DFT results

CaBePF [P4/nmm]; HSE06; calculated smallest direct band-gap energy Eg,dir: 2.04 eV; calculated energy gap including spin-orbit interaction: 2.02 eV
monoclinic Cl3HoSm [#12]; HSE06 (remark: 4f levels left out); calculated smallest direct band-gap energy Eg,dir: 1.29 eV
zinc blende GaN [#216]; GW (G0W0@r²SCAN); calculated smallest direct band-gap energy Eg,dir: 3.32 eV; QP weight at the VBM: 0.79; renormalisation factor Z at the conduction-band minimum: 0.82; calculated energy gap including spin-orbit interaction: 3.32 eV; calculated direct gap Eg,dir with spin-orbit coupling included: 3.32 eV; vs experiment: band gap = 3.3 eV (zincblende, 0 K)
monoclinic Ac2NaTe4Tl [#10]; HSE06; calculated smallest direct band-gap energy Eg,dir: 2.15 eV; calculated energy gap including spin-orbit interaction: 1.66 eV; calculated direct gap Eg,dir with spin-orbit coupling included: 2.04 eV
monoclinic Bi2CrO6Sc [#14]; HSE06; calculated smallest direct band-gap energy Eg,dir: 3.77 eV; calculated energy gap including spin-orbit interaction: 2.96 eV
rhombohedral AsCl6NaTl2 [#148]; HSE06; calculated smallest direct band-gap energy Eg,dir: 4.17 eV; calculated energy gap including spin-orbit interaction: 4.03 eV; calculated direct gap Eg,dir with spin-orbit coupling included: 4.14 eV
triclinic C24H32N6NiO12 [#2]; HSE06; calculated smallest direct band-gap energy Eg,dir: 4.15 eV
ZnSnF6 [Fm-3m]; HSE06; calculated smallest direct band-gap energy Eg,dir: 6.03 eV; calculated energy gap including spin-orbit interaction: 6.03 eV; calculated direct gap Eg,dir with spin-orbit coupling included: 6.03 eV